DFT results

GGA-PBEsol gives BiRbCs2F6 (Fm-3m) a formation energy from the elements of -2.64 eV/atom.
r2SCAN-L predicts that TlMoCl6 (Fm-3m) (remark: doubtful: it includes the strain energy of another functional's geometry) has a formation energy from the elements of -1.00 eV/atom.
PET-OMat-S (machine-learned potential) predicts that GaCoMn (I4mm) has a formation energy from the elements of -0.17 eV/atom.
GGA-PBEsol gives SnCdTlKS4 (I222) a formation energy from the elements of -0.65 eV/atom.